DFT results

CN(ads) on IrAl(110), mixed Al–Ir termination, in-plane cell area 1.02 nm² | optB88-vdW//rev-vdW-DF2 (remark: not checked against measurements; at best metastable in rev-vdW-DF2; a forced packing, past saturation) | average formation energy ΔE_form per adsorbed species at 12.7 adsorbates/nm², with gaseous CH4, NH3 and H2 as references: 3.17 eV
N(CH3)2(ads) on NiAl(110), mixed Al–Ni termination, in-plane cell area 0.94 nm² | optB88-vdW//rev-vdW-DF2 (remark: not checked against measurements) | average formation energy ΔE_form per adsorbed species at 1.1 adsorbates/nm², with gaseous CH4, NH3 and H2 as references: 1.35 eV | average formation energy ΔE_form per adsorbed species at 2.1 adsorbates/nm², with gaseous CH4, NH3 and H2 as references: 1.40 eV | average formation energy ΔE_form per adsorbed species at 3.2 adsorbates/nm², with gaseous CH4, NH3 and H2 as references: 1.42 eV | average formation energy ΔE_form per adsorbed species at 4.3 adsorbates/nm², with gaseous CH4, NH3 and H2 as references: 1.44 eV | average formation energy ΔE_form per adsorbed species at 5.3 adsorbates/nm², with gaseous CH4, NH3 and H2 as references: 1.56 eV
an adlayer of OH on Si-terminated CoSi2(111), 1.12 nm² cell | optB88-vdW//rev-vdW-DF2 (remark: not checked against measurements; lies above a mixture of thinner and denser layers in rev-vdW-DF2) | E_f per adsorbate at 3.6 nm⁻² (average, referenced to H2O(g) and H2(g)): -0.95 eV
an adlayer of atomic P on Ni-terminated δ-Ni2Si(100) (axes b < a < c), 1.05 nm² cell | RPBE//rev-vdW-DF2 (remark: not checked against measurements; at best metastable in rev-vdW-DF2) | E_f per adsorbate at 17.2 nm⁻² (average, referenced to PH3(g) and H2(g)): -0.01 eV